When Nb_Hf-N_i in monoclinic hafnium oxide (charge state 0, at the O site coordinated by 3 Hf at 2.04–2.14 Å) is calculated with DFT-r2SCAN (remark: such values missed their lab check), the initial-state ΔBE(O 1s) vs. defect-free crystal (single atom at r = 3.2 Å from defect center) is -0.37 eV, the initial-state ΔBE(O 1s) vs. defect-free crystal (single atom at r = 3.3 Å from defect center) is 0.00 eV, the oxygen 1s initial-state core-level shift (CLS) in binding energy with respect to the pristine crystal, for the one atom with the lower value among 2 inequivalent types 3.4 Å from the center of the defect is -0.01 eV, the O 1s BE shift vs. defect-free bulk in the initial-state approximation (single atom 3.4 Å from the defect centre, higher-valued of 2 environments at this distance) is 0.14 eV, the initial-state ΔBE(O 1s) vs. defect-free crystal (single atom at r = 3.7 Å from defect center) is 0.06 eV and the initial-state ΔBE(O 1s) vs. defect-free crystal (single atom at r = 4.8 Å from defect center) is 0.14 eV.
When Mg_Zr-Ti_Zr in monoclinic zirconia [P21/c] (net charge 0 e) is calculated with DFT-r2SCAN (remark: such values missed their lab check), the initial-state ΔBE(O 1s) vs. defect-free crystal (single atom at r = 0.7 Å from defect center) is 0.15 eV, the initial-state ΔBE(O 1s) vs. defect-free crystal (single atom at r = 2.3 Å from defect center) is 0.13 eV, the oxygen 1s initial-state core-level shift (CLS) in binding energy with respect to the pristine crystal, for the one atom with the lower value among 2 inequivalent types 2.4 Å from the center of the defect is -0.40 eV, the O 1s BE shift vs. defect-free bulk in the initial-state approximation (single atom 2.4 Å from the defect centre, higher-valued of 2 environments at this distance) is 0.16 eV, the initial-state ΔBE(O 1s) vs. defect-free crystal (single atom at r = 2.8 Å from defect center) is 1.96 eV and the initial-state ΔBE(O 1s) vs. defect-free crystal (single atom at r = 2.9 Å from defect center) is -0.25 eV.